{"formula": "V_O with 2 added H near the a-Al₂O₃/a-SiO₂ interface", "case": "z = 1.2 Å into amorphous Al₂O₃, with z = 0 at interface 1", "xc": "r2SCAN meta-GGA", "remark": "one site in one model; the defect moves or rebonds away from this site; a nearby site is lower; a lower state of another sort isn't counted; not checked against measurements", "BE (positive if bound) vs. 2 separate interstitial H 2.1 Å into a-Al₂O₃, EF set at the a-Al₂O₃ CBM [eV]": -0.63}